{"compound": "4H-SiC (P63mc) with Be on 1.56% of the C sites (7.6×10²⁰ cm⁻³)", "system": "periodic array of neutral dopants, site beside 4 Si (quasi-cubic), at the undoped r2SCAN lattice, site symmetry 3m, no spin-orbit coupling", "method": "r2SCAN", "remark": "not checked against measurements; another form is close in energy, and other methods may prefer it; the valence band edge is ill-defined", "calculated E − E_VBM of the second-lowest minority-spin impurity band in the gap, band average [eV]": 1.46, "calculated lowest energy of the second-lowest minority-spin intragap impurity band above the VB edge [eV]": 1.22, "calculated E_top − E_VBM of the second-lowest minority-spin impurity band in the gap [eV]": 1.66, "filling of the second-lowest minority-spin impurity band in the gap [%]": 0.0, "beryllium fraction of the 2nd-lowest minority-spin impurity band in the gap [%]": 24, "site-projected weight on the neighbors of Be (second in-gap impurity band from the bottom, minority spin) [%]": 33}